Simulation summary

According to LAK on r²SCAN geometries, an O atom (bonded to 2 Ga and 1 Zn; 2.57 Å from the defect) at interstitial H (charge -1; as H on metal; nearest metals Zn at 1.7 Å, Ga at 1.8 Å, Zn at 2.2 Å, Ga at 2.9 Å and Ga at 3.1 Å) in InGaZnO₄ (amorphous, low density, 5.53 g/cm³) (remark: such values missed their lab check; a learned potential made the glass; usually not the lowest form at this charge) has a ¹⁷O QCC (C_Q) of 4.06 MHz.